Compound  Symmetry  Case  Theory  E_vac − E_CBM [eV]
Sb2Se2Te  -  neutral Se vacancy in a sheet, 35-atom cell  LDA  4.83
(11-20) GaAlP2 surface  P3m1  9.7 Å film  HSE06@PBE  3.67
Ti2S3Se  Cm  sheet, 1 layer  PBE+rVV10L  5.87
(001) AlPO4 surface  P2_1  13.5 Å film  vdW-DF-cx  3.42
(110) zinc blende SiGe surface  -  11.9 Å film, hydrogen-capped  LDA  3.32
(11-20) In2Ga2AlP5 surface  R3m  7.9 Å film  revPBE+D3(BJ)  3.95
(11-20) GaAlPSb surface  P3m1  4.1 Å film  LDA  4.12
rhombohedral Bi2Se3  R-3m  sheet, 2 layers  PBE+D3(BJ)  5.10